Simulation summary

| crystal | case | method | remark | log10 of the site-normalised net rate (s⁻¹) at 150 °C, parallel reactions not considered | log10 of the site-normalised net rate (s⁻¹) at 250 °C, parallel reactions not considered | log10 of the site-normalised net rate (s⁻¹) at 350 °C, parallel reactions not considered |
|---|---|---|---|---|---|---|
| amorphous Si3N4 with 4.3 NH2 and 4.3 NH per nm² | reaction RuO4 → RuO4* (in which the surface's Si-N bond parts) at a full inhibitor layer of acetic acid (bound by AcOH + NH2* → C2H3O2* + NH3; 4.3 per nm²), less one molecule per cell,, 1.16 nm² cell, gas at 10 Pa | transition-state theory on rev-vdW-DF2//r²SCAN+rVV10 | not checked against measurements; an upper limit; from a constrained structure, not a true saddle; its edge-sharing tetrahedra may be unusually reactive; one patch of a glass that a learned potential made; other bonds change too; the final products' energy is unknown; the slab has a lower form; the true top may be higher; with estimated vibrations | -16.0 | -12.8 | -10.5 |